Computed values

LAK on r²SCAN geometries predicts that an O atom (bonded to 2 In, 1 Ga and 1 Zn; 3.69 Å from the defect) at an O vacancy holding one H (charge +1; as H on metal; the missing O was bonded to 1 In and 2 Ga; nearest metals Ga at 1.9 Å, Ga at 2.1 Å, In at 2.3 Å, Zn at 2.8 Å and Zn at 3.1 Å) in InGaZnO4 (amorphous) (remark: such values missed their lab check; a learned potential made the glass; includes a lasting rearrangement of the glass) has a ¹⁷O quadrupole coupling C_Q (eQV_zz/h) of 4.53 MHz.